First-principles data

Crystal	Symmetry	Case	Functional	Remark	Result
HfSnGe2Si2N8	P1	-	DFT-r2SCAN	doubtful: it includes the strain energy of another functional's geometry	energy of mixing ΔE_mix (reference states: SnGeSiN4 and HfGeSiN4, both in space group Cc) 19.71 meV/atom
PbCl2-type S2Th	Pnma	As substitutional on S (12-fold site), 1 in 16	HSE03	-	theoretical electronic gap between occupied and empty levels 0.000 eV
ZrSSe	P3m1	sheet, 2 layers	PBE+D3(BJ)	-	direction-averaged hole mass mh (harmonic mean) 0.211 m_e
TaTiP2	P4/mmm	-	r2SCAN+rVV10	-	electronic DOS in a window of about ±0.4 eV centered on the Fermi energy 0.579 states/eV per atom
C3GeSi3Sn	P3m1	(11-20) facet, 8.4 Å film	optB88-vdW	-	electronic DOS in a window of about ±0.2 eV centered on the Fermi energy 0.225 states/eV per atom
Pd3Pt2NiGe3	Pm	-	DFT-PBEsol	-	formation energy per atom -0.5 eV atom⁻¹
HfZrO4	P21/c	neutral Zr-on-Hf antisite, 36-atom cell, from the pure elements	MACE-MPA-0 (machine-learned potential)	-	formation enthalpy 0.7 eV
Mg3SSe2	P3m1	-	PBE0@PBE	-	theoretical minimum direct energy gap 4.341 eV
dhcp Al	P63/mmc	neutral H interstitial, 48-atom cell, from the pure elements	DFT-PBE	-	formation enthalpy 0.7 eV
AgAu3	C2/m	(010) facet, 5.7 Å film	DFT-PBEsol	-	electronic DOS in a window of about ±0.2 eV centered on the Fermi energy 0.363 states/eV per atom
CoCuMn2Sb2	R3m	-	DFT-PBE	-	unit-cell edge length a 4.204 Å; lattice parameter c 20.62 Å
Al2GaIn2N5	Cm	-	DFT-PBEsol	-	me* 0.16 m_e